Computed values

Crystal & Space group & System & Theory & Remark & Result \\
\hline
2H-MoSe2 & - & substitutional As on the Se site (As_Se) & r2SCAN+rVV10 with HSE06 band edges & The perfect crystal gains by a distortion that a defect or a carrier set off in another calculation, so it is probably unstable at 0 K, and these numbers are for the undistorted form & unpaired-spin count for q = 0 1; unpaired-spin count for q = -1 0.00 \\
tetragonal AgIn2PSe2 & I-4m2 & vacant Ag site (Va_Ag) & r2SCAN+rVV10 with HSE06 band edges & - & (-/0) thermodynamic transition level above the valence band edge 0.06 eV; (-/0) thermodynamic transition level below the conduction band edge 0.80 eV \\
rhombohedral Ca3VCl8 & R-3m & - & r2SCAN+U+rVV10 & - & single-layer strain on separation from the parent crystal -0.5 %; interlayer d-spacing of the bulk 5.73 angstrom; shortest distance between atoms in adjacent layers 3.62 angstrom \\
monoclinic AgMo3O6(PO4)2(10-1) slab & P2_1/m & O-terminated, with MoO3 beneath, from the bulk band edges & r2SCAN+U & - & conduction band minimum below the vacuum level 5.26 eV \\